DFT results

trigonal HgZn5S3Se3 (P3m1) by PBEsol+D3 -> formation energy -0.6 eV atom⁻¹
orthorhombic Pt2B (Pnnm) by RPA@r2SCAN -> formation energy -0.2 eV atom⁻¹
CaBiTe3 (C2/m) by PET-OMAD-S (machine-learned potential) (remark: doubtful: it relaxed to a cell whose proportions differ from the given one's by over 8%) -> formation energy -0.6 eV atom⁻¹
orthorhombic LuAl2N3 (Imm2) by hybrid DFT (HSE06) -> formation energy -1.4 eV atom⁻¹
tetragonal SnCd3Te4 (I-42m) by AM05 (remark: doubtful: it includes the strain energy of another functional's geometry) -> formation energy -0.3 eV atom⁻¹
orthorhombic HfPbO4 (Pmmm) by DFT (r2SCAN) -> formation energy -2.3 eV atom⁻¹
monoclinic Sr2ZnGe3 (Cm) by mBEEF (remark: doubtful: it includes the strain energy of another functional's geometry) -> formation energy -0.4 eV atom⁻¹
monoclinic RbKAuBi (P21/m) by hybrid DFT (HSE06) (remark: doubtful: it includes the strain energy of another functional's geometry) -> formation energy -0.5 eV atom⁻¹
cubic TiPdCuIn (F-43m) by hybrid DFT (HSE06) -> formation energy -0.5 eV atom⁻¹
rhombohedral Mg3HgTe4 (R3m) by DFT (r2SCAN) -> formation energy -0.8 eV atom⁻¹
tetragonal Ru4Al3Ge (P4/mmm) by hybrid DFT (HSE06) -> formation energy -0.8 eV atom⁻¹
monoclinic Sn2PtS3Se3 (Cm) by rVV10 -> formation energy -0.4 eV atom⁻¹
monoclinic CuHg2GaSe3S (Cm) by vdW-DF-cx (remark: doubtful: it includes the strain energy of another functional's geometry) -> formation energy -0.3 eV atom⁻¹
BiSb3Te6 (Pm) by SCAN+rVV10 -> formation energy -0.1 eV atom⁻¹
rhombohedral Zr3S2SeTe3 (R3) by mBEEF (remark: doubtful: it includes the strain energy of another functional's geometry) -> formation energy -1.3 eV atom⁻¹
rhombohedral CoNiSn4 (R-3m) by DFT (LDA) (remark: doubtful: it includes the strain energy of another functional's geometry) -> formation energy -0.2 eV atom⁻¹